1. V2WSi2 [No. 127]: PBEsol+DMFT largest lasting moment of a d shell in the paramagnet 0.240 μB, largest instantaneous moment of a d shell 1.820 μB, mass enhancement of the quasiparticles 1.198